First-principles data

We ran DFT (r2SCAN) on an O vacancy near the interface of orthorhombic HfO2(100) on amorphous Al2O3 (0.1 Å into the amorphous Al2O3 from interface 2, at a site bonded to 2 Al + 2 Hf) (remark: one site in one model; shallow levels aren't counted; a lower structure may be missing) and found that its stable charge state (EF at VBM of orthorhombic HfO2) is 2 e and its q_stable at EF = E_CBM of orthorhombic HfO2 is -2 e.